DFT results

When Ba3P14 (space group P21/c) is calculated with AMSET without the carriers' screening of phonons (r2SCAN's bands fitted to HSE06's, with spin-orbit coupling), the relative contribution of polar optical phonons to hole scattering in the pure crystal at 900 K is 99 %, the AMSET peak σS² along the most favorable axis divided by σS² along the least favorable axis at equal p-type doping and 900 K is 1.2, the doping-optimised p-type AMSET power factor along the most favourable axis at 900 K is 1.4 μW/(cm K²), the hole conductivity σ_p from AMSET (10¹⁹ holes/cm³, 900 K) is 1 S/cm and the AMSET carrier mobility at a p-type doping level of 10¹⁹ cm⁻³ and T = 900 K is 0.0 cm² V⁻¹ s⁻¹.

When BO₃SbSr₃ (space group P6₃/mmc, hexagonal) is calculated with AMSET without the carriers' screening of phonons (r2SCAN's bands fitted to HSE06's, with spin-orbit coupling), the relative contribution of polar optical phonons to hole scattering in the pure crystal at 900 K is 93 %, the AMSET peak σS² along the most favorable axis divided by σS² along the least favorable axis at equal p-type doping and 900 K is 1.7, the doping-optimised p-type AMSET power factor along the most favourable axis at 900 K is 4.6 μW/(cm K²), the hole conductivity σ_p from AMSET (10¹⁹ holes/cm³, 900 K) is 1 S/cm and the AMSET carrier mobility at a p-type doping level of 10¹⁹ cm⁻³ and T = 900 K is 1 cm² V⁻¹ s⁻¹.

When hexagonal La₂O₂S is calculated with AMSET without the carriers' screening of phonons (r2SCAN's bands fitted to HSE06's, with spin-orbit coupling), the relative contribution of polar optical phonons to hole scattering in the pure crystal at 900 K is 93 %, the AMSET peak σS² along the most favorable axis divided by σS² along the least favorable axis at equal p-type doping and 900 K is 3.7, the doping-optimised p-type AMSET power factor along the most favourable axis at 900 K is 4.5 μW/(cm K²), the hole conductivity σ_p from AMSET (10¹⁹ holes/cm³, 900 K) is 2 S/cm and the AMSET carrier mobility at a p-type doping level of 10¹⁹ cm⁻³ and T = 900 K is 1 cm² V⁻¹ s⁻¹.

We ran AMSET without the carriers' screening of phonons (r2SCAN's bands fitted to HSE06's, with spin-orbit coupling) on In₄S₉Sb₂ (space group P-3c1, trigonal) and found that its relative contribution of polar optical phonons to hole scattering in the pure crystal at 900 K is 93 %, its AMSET peak σS² along the most favorable axis divided by σS² along the least favorable axis at equal p-type doping and 900 K is 4.3, its doping-optimised p-type AMSET power factor along the most favourable axis at 900 K is 11.9 μW/(cm K²), its hole conductivity σ_p from AMSET (10¹⁹ holes/cm³, 900 K) is 4 S/cm and its AMSET carrier mobility at a p-type doping level of 10¹⁹ cm⁻³ and T = 900 K is 2 cm² V⁻¹ s⁻¹.

When kesterite-type Ag₂GeS₄Zn is calculated with AMSET without the carriers' screening of phonons (r2SCAN's bands fitted to HSE06's, with spin-orbit coupling), the relative contribution of polar optical phonons to hole scattering in the pure crystal at 900 K is 86 %, the AMSET peak σS² along the most favorable axis divided by σS² along the least favorable axis at equal p-type doping and 900 K is 1.6, the doping-optimised p-type AMSET power factor along the most favourable axis at 900 K is 12.4 μW/(cm K²), the hole conductivity σ_p from AMSET (10¹⁹ holes/cm³, 900 K) is 4 S/cm and the AMSET carrier mobility at a p-type doping level of 10¹⁹ cm⁻³ and T = 900 K is 2 cm² V⁻¹ s⁻¹.

We ran AMSET without the carriers' screening of phonons (r2SCAN's bands fitted to HSE06's, with spin-orbit coupling) on orthorhombic GeMgN₂ and found that its relative contribution of polar optical phonons to hole scattering in the pure crystal at 900 K is 89 %, its AMSET peak σS² along the most favorable axis divided by σS² along the least favorable axis at equal p-type doping and 900 K is 1.6, its doping-optimised p-type AMSET power factor along the most favourable axis at 900 K is 5.2 μW/(cm K²), its hole conductivity σ_p from AMSET (10¹⁹ holes/cm³, 900 K) is 3 S/cm and its AMSET carrier mobility at a p-type doping level of 10¹⁹ cm⁻³ and T = 900 K is 2 cm² V⁻¹ s⁻¹.

We ran AMSET without the carriers' screening of phonons (r2SCAN's bands fitted to HSE06's, with spin-orbit coupling) on MgO₃Zr (space group R-3, rhombohedral) (temperature: 900, bands: hse06, carriers: holes, doping: 19) and found that its relative contribution of polar optical phonons to hole scattering in the pure crystal at 900 K is 86 %, its 1/τ_POP (holes, pure crystal, 900 K) is 627.8 per ps and its Seebeck coefficient calculated with AMSET at 900 K and a hole concentration of 10¹⁹ cm⁻³ is 678 uV/K.

We ran AMSET without the carriers' screening of phonons (r2SCAN's bands fitted to HSE06's, with spin-orbit coupling) on Mg₄Se₅Zn (space group R3m, rhombohedral) and found that its relative contribution of polar optical phonons to hole scattering in the pure crystal at 900 K is 89 %, its AMSET peak σS² along the most favorable axis divided by σS² along the least favorable axis at equal p-type doping and 900 K is 6.3, its doping-optimised p-type AMSET power factor along the most favourable axis at 900 K is 5.1 μW/(cm K²), its hole conductivity σ_p from AMSET (10¹⁹ holes/cm³, 900 K) is 3 S/cm and its AMSET carrier mobility at a p-type doping level of 10¹⁹ cm⁻³ and T = 900 K is 2 cm² V⁻¹ s⁻¹.

We ran AMSET without the carriers' screening of phonons (r2SCAN's bands fitted to HSE06's, with spin-orbit coupling) on GeO₃Ti (space group R-3, rhombohedral) and found that its relative contribution of polar optical phonons to hole scattering in the pure crystal at 900 K is 98 %, its AMSET peak σS² along the most favorable axis divided by σS² along the least favorable axis at equal p-type doping and 900 K is 1.8, its doping-optimised p-type AMSET power factor along the most favourable axis at 900 K is 3.5 μW/(cm K²), its hole conductivity σ_p from AMSET (10¹⁹ holes/cm³, 900 K) is 13 S/cm and its AMSET carrier mobility at a p-type doping level of 10¹⁹ cm⁻³ and T = 900 K is 8 cm² V⁻¹ s⁻¹.

We ran AMSET without the carriers' screening of phonons (r2SCAN's bands fitted to HSE06's, with spin-orbit coupling) on In₂Se₂Te (space group I4₁md, tetragonal) and found that its relative contribution of polar optical phonons to hole scattering in the pure crystal at 900 K is 96 %, its AMSET peak σS² along the most favorable axis divided by σS² along the least favorable axis at equal p-type doping and 900 K is 1.0, its doping-optimised p-type AMSET power factor along the most favourable axis at 900 K is 1.6 μW/(cm K²), its hole conductivity σ_p from AMSET (10¹⁹ holes/cm³, 900 K) is 3 S/cm and its AMSET carrier mobility at a p-type doping level of 10¹⁹ cm⁻³ and T = 900 K is 2 cm² V⁻¹ s⁻¹.

We ran AMSET without the carriers' screening of phonons (r2SCAN's bands fitted to HSE06's, with spin-orbit coupling) on SnP2Se6 (space group R3) and found that its relative contribution of polar optical phonons to hole scattering in the pure crystal at 900 K is 92 %, its AMSET peak σS² along the most favorable axis divided by σS² along the least favorable axis at equal p-type doping and 900 K is 49.5, its doping-optimised p-type AMSET power factor along the most favourable axis at 900 K is 9.3 μW/(cm K²), its hole conductivity σ_p from AMSET (10¹⁹ holes/cm³, 900 K) is 3 S/cm and its AMSET carrier mobility at a p-type doping level of 10¹⁹ cm⁻³ and T = 900 K is 2 cm² V⁻¹ s⁻¹.

When CaSiSr (space group Pnma, orthorhombic) is calculated with AMSET without the carriers' screening of phonons (r2SCAN's bands fitted to HSE06's, with spin-orbit coupling), the relative contribution of polar optical phonons to hole scattering in the pure crystal at 900 K is 88 %, the AMSET peak σS² along the most favorable axis divided by σS² along the least favorable axis at equal p-type doping and 900 K is 5.6, the doping-optimised p-type AMSET power factor along the most favourable axis at 900 K is 11.1 μW/(cm K²), the hole conductivity σ_p from AMSET (10¹⁹ holes/cm³, 900 K) is 7 S/cm and the AMSET carrier mobility at a p-type doping level of 10¹⁹ cm⁻³ and T = 900 K is 5 cm² V⁻¹ s⁻¹.

We ran AMSET without the carriers' screening of phonons (r2SCAN's bands fitted to HSE06's, with spin-orbit coupling) on foordite (Nb₂O₆Sn) and found that its relative contribution of polar optical phonons to hole scattering in the pure crystal at 900 K is 94 %, its AMSET peak σS² along the most favorable axis divided by σS² along the least favorable axis at equal p-type doping and 900 K is 3.7, its doping-optimised p-type AMSET power factor along the most favourable axis at 900 K is 3.2 μW/(cm K²), its hole conductivity σ_p from AMSET (10¹⁹ holes/cm³, 900 K) is 3 S/cm and its AMSET carrier mobility at a p-type doping level of 10¹⁹ cm⁻³ and T = 900 K is 2 cm² V⁻¹ s⁻¹.

We ran AMSET without the carriers' screening of phonons (r2SCAN's bands fitted to HSE06's, with spin-orbit coupling) on scheelite-type BaO₄W and found that its relative contribution of polar optical phonons to hole scattering in the pure crystal at 900 K is 99 %, its AMSET peak σS² along the most favorable axis divided by σS² along the least favorable axis at equal p-type doping and 900 K is 1.6, its doping-optimised p-type AMSET power factor along the most favourable axis at 900 K is 1.4 μW/(cm K²), its hole conductivity σ_p from AMSET (10¹⁹ holes/cm³, 900 K) is 0.00 S/cm and its AMSET carrier mobility at a p-type doping level of 10¹⁹ cm⁻³ and T = 900 K is 0.0 cm² V⁻¹ s⁻¹.

We ran AMSET without the carriers' screening of phonons (r2SCAN's bands fitted to HSE06's, with spin-orbit coupling) on Se₃SnTl (space group P-1, triclinic) and found that its relative contribution of polar optical phonons to hole scattering in the pure crystal at 900 K is 84 %, its AMSET peak σS² along the most favorable axis divided by σS² along the least favorable axis at equal p-type doping and 900 K is 2.8, its doping-optimised p-type AMSET power factor along the most favourable axis at 900 K is 5.2 μW/(cm K²), its hole conductivity σ_p from AMSET (10¹⁹ holes/cm³, 900 K) is 2 S/cm and its AMSET carrier mobility at a p-type doping level of 10¹⁹ cm⁻³ and T = 900 K is 1 cm² V⁻¹ s⁻¹.

We ran AMSET without the carriers' screening of phonons (r2SCAN's bands fitted to HSE06's, with spin-orbit coupling) on antifluorite Mg₂Si and found that its relative contribution of polar optical phonons to hole scattering in the pure crystal at 900 K is 86 %, its AMSET peak σS² along the most favorable axis divided by σS² along the least favorable axis at equal p-type doping and 900 K is 1.0, its doping-optimised p-type AMSET power factor along the most favourable axis at 900 K is 72.9 μW/(cm K²), its hole conductivity σ_p from AMSET (10¹⁹ holes/cm³, 900 K) is 69 S/cm and its AMSET carrier mobility at a p-type doping level of 10¹⁹ cm⁻³ and T = 900 K is 32 cm² V⁻¹ s⁻¹.

When K₂O₄W (space group C2/m, monoclinic) is calculated with AMSET without the carriers' screening of phonons (r2SCAN's bands fitted to HSE06's, with spin-orbit coupling), the relative contribution of polar optical phonons to hole scattering in the pure crystal at 900 K is 98 %, the AMSET peak σS² along the most favorable axis divided by σS² along the least favorable axis at equal p-type doping and 900 K is 1.7, the doping-optimised p-type AMSET power factor along the most favourable axis at 900 K is 0.3 μW/(cm K²), the hole conductivity σ_p from AMSET (10¹⁹ holes/cm³, 900 K) is 0.00 S/cm and the AMSET carrier mobility at a p-type doping level of 10¹⁹ cm⁻³ and T = 900 K is 0.0 cm² V⁻¹ s⁻¹.

We ran AMSET without the carriers' screening of phonons (r2SCAN's bands fitted to HSE06's, with spin-orbit coupling) on ZrSnO3 (space group R-3) and found that its relative contribution of polar optical phonons to hole scattering in the pure crystal at 900 K is 97 %, its AMSET peak σS² along the most favorable axis divided by σS² along the least favorable axis at equal p-type doping and 900 K is 2.2, its doping-optimised p-type AMSET power factor along the most favourable axis at 900 K is 2.9 μW/(cm K²), its hole conductivity σ_p from AMSET (10¹⁹ holes/cm³, 900 K) is 10 S/cm and its AMSET carrier mobility at a p-type doping level of 10¹⁹ cm⁻³ and T = 900 K is 6 cm² V⁻¹ s⁻¹.

When AgCs₂TaTe₄ (space group Fddd, orthorhombic) is calculated with AMSET without the carriers' screening of phonons (r2SCAN's bands fitted to HSE06's, with spin-orbit coupling), the relative contribution of polar optical phonons to hole scattering in the pure crystal at 900 K is 96 %, the AMSET peak σS² along the most favorable axis divided by σS² along the least favorable axis at equal p-type doping and 900 K is 51.7, the doping-optimised p-type AMSET power factor along the most favourable axis at 900 K is 7.1 μW/(cm K²), the hole conductivity σ_p from AMSET (10¹⁹ holes/cm³, 900 K) is 2 S/cm and the AMSET carrier mobility at a p-type doping level of 10¹⁹ cm⁻³ and T = 900 K is 1 cm² V⁻¹ s⁻¹.

We ran AMSET without the carriers' screening of phonons (r2SCAN's bands fitted to HSE06's, with spin-orbit coupling) on SnGe2O6 (space group C2/c) and found that its relative contribution of polar optical phonons to hole scattering in the pure crystal at 900 K is 97 %, its AMSET peak σS² along the most favorable axis divided by σS² along the least favorable axis at equal p-type doping and 900 K is 3.1, its doping-optimised p-type AMSET power factor along the most favourable axis at 900 K is 1.2 μW/(cm K²), its hole conductivity σ_p from AMSET (10¹⁹ holes/cm³, 900 K) is 0.00 S/cm and its AMSET carrier mobility at a p-type doping level of 10¹⁹ cm⁻³ and T = 900 K is 0.0 cm² V⁻¹ s⁻¹.

We ran AMSET without the carriers' screening of phonons (r2SCAN's bands fitted to HSE06's, with spin-orbit coupling) on Mg₂Te₃Zn (space group Cc, monoclinic) and found that its relative contribution of polar optical phonons to hole scattering in the pure crystal at 900 K is 91 %, its AMSET peak σS² along the most favorable axis divided by σS² along the least favorable axis at equal p-type doping and 900 K is 1.2, its doping-optimised p-type AMSET power factor along the most favourable axis at 900 K is 11.3 μW/(cm K²), its hole conductivity σ_p from AMSET (10¹⁹ holes/cm³, 900 K) is 13 S/cm and its AMSET carrier mobility at a p-type doping level of 10¹⁹ cm⁻³ and T = 900 K is 8 cm² V⁻¹ s⁻¹.

We ran AMSET without the carriers' screening of phonons (r2SCAN's bands fitted to HSE06's, with spin-orbit coupling) on Cd₃MgSe₄ (space group P-43m, cubic) and found that its relative contribution of polar optical phonons to hole scattering in the pure crystal at 900 K is 94 %, its AMSET peak σS² along the most favorable axis divided by σS² along the least favorable axis at equal p-type doping and 900 K is 1.0, its doping-optimised p-type AMSET power factor along the most favourable axis at 900 K is 11.5 μW/(cm K²), its hole conductivity σ_p from AMSET (10¹⁹ holes/cm³, 900 K) is 7 S/cm and its AMSET carrier mobility at a p-type doping level of 10¹⁹ cm⁻³ and T = 900 K is 5 cm² V⁻¹ s⁻¹.

We ran AMSET without the carriers' screening of phonons (r2SCAN's bands fitted to HSE06's, with spin-orbit coupling) on Ba4In6O13 (space group Iba2) and found that its relative contribution of polar optical phonons to hole scattering in the pure crystal at 900 K is 97 %, its AMSET peak σS² along the most favorable axis divided by σS² along the least favorable axis at equal p-type doping and 900 K is 825.1, its doping-optimised p-type AMSET power factor along the most favourable axis at 900 K is 3.2 μW/(cm K²), its hole conductivity σ_p from AMSET (10¹⁹ holes/cm³, 900 K) is 5 S/cm and its AMSET carrier mobility at a p-type doping level of 10¹⁹ cm⁻³ and T = 900 K is 3 cm² V⁻¹ s⁻¹.

We ran AMSET without the carriers' screening of phonons (r2SCAN's bands fitted to HSE06's, with spin-orbit coupling) on H₂NaP (space group C2/c, monoclinic) and found that its relative contribution of polar optical phonons to hole scattering in the pure crystal at 900 K is 97 %, its AMSET peak σS² along the most favorable axis divided by σS² along the least favorable axis at equal p-type doping and 900 K is 5.2, its doping-optimised p-type AMSET power factor along the most favourable axis at 900 K is 10.5 μW/(cm K²), its hole conductivity σ_p from AMSET (10¹⁹ holes/cm³, 900 K) is 2 S/cm and its AMSET carrier mobility at a p-type doping level of 10¹⁹ cm⁻³ and T = 900 K is 2 cm² V⁻¹ s⁻¹.

We ran AMSET without the carriers' screening of phonons (r2SCAN's bands fitted to HSE06's, with spin-orbit coupling) on BaMg₂Sb₂ (space group P-3m1, trigonal) and found that its relative contribution of polar optical phonons to hole scattering in the pure crystal at 900 K is 95 %, its AMSET peak σS² along the most favorable axis divided by σS² along the least favorable axis at equal p-type doping and 900 K is 1.1, its doping-optimised p-type AMSET power factor along the most favourable axis at 900 K is 12.1 μW/(cm K²), its hole conductivity σ_p from AMSET (10¹⁹ holes/cm³, 900 K) is 27 S/cm and its AMSET carrier mobility at a p-type doping level of 10¹⁹ cm⁻³ and T = 900 K is 17 cm² V⁻¹ s⁻¹.

When chalcopyrite ZnSnP2 (space group I-42d) is calculated with AMSET without the carriers' screening of phonons (r2SCAN's bands fitted to HSE06's, with spin-orbit coupling), the relative contribution of polar optical phonons to hole scattering in the pure crystal at 900 K is 84 %, the AMSET peak σS² along the most favorable axis divided by σS² along the least favorable axis at equal p-type doping and 900 K is 1.1, the doping-optimised p-type AMSET power factor along the most favourable axis at 900 K is 68.3 μW/(cm K²), the hole conductivity σ_p from AMSET (10¹⁹ holes/cm³, 900 K) is 63 S/cm and the AMSET carrier mobility at a p-type doping level of 10¹⁹ cm⁻³ and T = 900 K is 40 cm² V⁻¹ s⁻¹.

We ran AMSET without the carriers' screening of phonons (r2SCAN's bands fitted to HSE06's, with spin-orbit coupling) on chalcopyrite BeP₂Sn and found that its relative contribution of polar optical phonons to hole scattering in the pure crystal at 900 K is 88 %, its AMSET peak σS² along the most favorable axis divided by σS² along the least favorable axis at equal p-type doping and 900 K is 1.0, its doping-optimised p-type AMSET power factor along the most favourable axis at 900 K is 62.7 μW/(cm K²), its hole conductivity σ_p from AMSET (10¹⁹ holes/cm³, 900 K) is 68 S/cm and its AMSET carrier mobility at a p-type doping level of 10¹⁹ cm⁻³ and T = 900 K is 42 cm² V⁻¹ s⁻¹.

When GeO₃Sn (space group R-3, rhombohedral) is calculated with AMSET without the carriers' screening of phonons (r2SCAN's bands fitted to HSE06's, with spin-orbit coupling), the relative contribution of polar optical phonons to hole scattering in the pure crystal at 900 K is 94 %, the AMSET peak σS² along the most favorable axis divided by σS² along the least favorable axis at equal p-type doping and 900 K is 1.1, the doping-optimised p-type AMSET power factor along the most favourable axis at 900 K is 3.0 μW/(cm K²), the hole conductivity σ_p from AMSET (10¹⁹ holes/cm³, 900 K) is 14 S/cm and the AMSET carrier mobility at a p-type doping level of 10¹⁹ cm⁻³ and T = 900 K is 9 cm² V⁻¹ s⁻¹.

We ran AMSET without the carriers' screening of phonons (r2SCAN's bands fitted to HSE06's, with spin-orbit coupling) on Be₂HgTe₃ (space group Cc, monoclinic) and found that its relative contribution of polar optical phonons to hole scattering in the pure crystal at 900 K is 95 %, its AMSET peak σS² along the most favorable axis divided by σS² along the least favorable axis at equal p-type doping and 900 K is 1.3, its doping-optimised p-type AMSET power factor along the most favourable axis at 900 K is 16.1 μW/(cm K²), its hole conductivity σ_p from AMSET (10¹⁹ holes/cm³, 900 K) is 28 S/cm and its AMSET carrier mobility at a p-type doping level of 10¹⁹ cm⁻³ and T = 900 K is 17 cm² V⁻¹ s⁻¹.

We ran AMSET without the carriers' screening of phonons (r2SCAN's bands fitted to HSE06's, with spin-orbit coupling) on BBa₃O₃P (space group P6₃/mmc, hexagonal) and found that its relative contribution of polar optical phonons to hole scattering in the pure crystal at 900 K is 96 %, its AMSET peak σS² along the most favorable axis divided by σS² along the least favorable axis at equal p-type doping and 900 K is 15.7, its doping-optimised p-type AMSET power factor along the most favourable axis at 900 K is 12.3 μW/(cm K²), its hole conductivity σ_p from AMSET (10¹⁹ holes/cm³, 900 K) is 4 S/cm and its AMSET carrier mobility at a p-type doping level of 10¹⁹ cm⁻³ and T = 900 K is 2 cm² V⁻¹ s⁻¹.

We ran AMSET without the carriers' screening of phonons (r2SCAN's bands fitted to HSE06's, with spin-orbit coupling) on O₇Sn₂Zn₃ (space group Cmc2₁, orthorhombic) and found that its relative contribution of polar optical phonons to hole scattering in the pure crystal at 900 K is 99 %, its AMSET peak σS² along the most favorable axis divided by σS² along the least favorable axis at equal p-type doping and 900 K is 1.2, its doping-optimised p-type AMSET power factor along the most favourable axis at 900 K is 1.1 μW/(cm K²), its hole conductivity σ_p from AMSET (10¹⁹ holes/cm³, 900 K) is 0.00 S/cm and its AMSET carrier mobility at a p-type doping level of 10¹⁹ cm⁻³ and T = 900 K is 0.0 cm² V⁻¹ s⁻¹.

We ran AMSET without the carriers' screening of phonons (r2SCAN's bands fitted to HSE06's, with spin-orbit coupling) on Zn2PBr (space group I-42d) and found that its relative contribution of polar optical phonons to hole scattering in the pure crystal at 900 K is 94 %, its AMSET peak σS² along the most favorable axis divided by σS² along the least favorable axis at equal p-type doping and 900 K is 1.3, its doping-optimised p-type AMSET power factor along the most favourable axis at 900 K is 6.5 μW/(cm K²), its hole conductivity σ_p from AMSET (10¹⁹ holes/cm³, 900 K) is 2 S/cm and its AMSET carrier mobility at a p-type doping level of 10¹⁹ cm⁻³ and T = 900 K is 1 cm² V⁻¹ s⁻¹.